First-principles data

Crystal & Symmetry & Method & Result \\
\hline
BaMn$_{3}$As$_{3}$ & P6$_{3}$/m, No. 176 & DFT (r2SCAN) & states at the Fermi level per eV per atom of its element (Ba 5d) 0.076; states at the Fermi level per eV per atom of its element (Mn 3d) 0.21; states at the Fermi level per eV per atom of its element (As 4s) 0.009; states at the Fermi level per eV per atom of its element (As 4p) 0.15 \\
TaMnGa & Imma, No. 74 & DFT (r2SCAN) & resistivity times mean free path along worst axis 57.0 ×10⁻¹⁶ Ω m² \\